Calculated properties

SevenNet-0 (machine-learned potential) run on PtNb in P2/m, monoclinic finished: volume per atom = 16.7 Å3/atom